First-principles data

MgCdHfO₄ (magnesium cadmium hafnium oxide) in P4₁22 by r²SCAN+rVV10 => net magnetic moment 0.00 μB per atom
TaW₈Re₄Si₂₆ (tantalum tungsten rhenium silicide) in I4/m by r²SCAN => net magnetic moment 0.00 μB per atom
C15 NbCo2 in Fd-3m by r²SCAN => net magnetic moment 1.11 μB per atom
CdBe₂Se₃ (cadmium beryllium selenide) in Cmc2₁ by HSE06 => net magnetic moment 0.00 μB per atom
Tc-Ga-Al compound TcGaAl in P3₂12 by r²SCAN+rVV10 => net magnetic moment 0.00 μB per atom
Ni₅Si₄ (nickel silicide) in P2₁/m by r²SCAN => net magnetic moment 0.00 μB per atom
IP₇Sr₂ in P2₁3 by r²SCAN => net magnetic moment 0.00 μB per atom
Ni₂O₁₂Re₂RuW in Cmmm by r²SCAN (remark: the magnetic order is undecided) => net magnetic moment 0.22 μB per atom
Hf9Ta7N24 in P2 by r²SCAN => net magnetic moment 0.00 μB per atom
Ga₃Li₂Mg₆NaTe₁₂ in I-42m by r²SCAN+rVV10 => net magnetic moment 0.00 μB per atom
Co-Rh-Ga compound CoRhGa₂ in P4/mmm by r²SCAN => net magnetic moment 0.00 μB per atom
gallium monoxide in P-6m2 by rev-vdW-DF2 => net magnetic moment 0.00 μB per atom
Ta₄V₂Re₄O₂₉ (tantalum vanadium rhenium oxide) in R32 by r²SCAN+rVV10 => net magnetic moment 0.00 μB per atom
Ag₈AuTa₇F₄₈ (silver gold tantalum fluoride) in C2/m by r²SCAN => net magnetic moment 0.00 μB per atom
La₂Ti₃O₉ (lanthanum titanium oxide) in I4/mcm by r²SCAN => net magnetic moment 0.00 μB per atom
Cs₂CaSnI₆ (cesium calcium tin iodide) in P2₁/c by r²SCAN+rVV10 => net magnetic moment 0.00 μB per atom